We ran LAK on WMoTe3S (space group P3m1) (remark: doubtful: it includes the strain energy of another functional's geometry) and found that its energy of mixing ΔE_mix (reference states: WMoTe4 and WMoS4, both in space group P-6m2) is 42.81 meV/atom.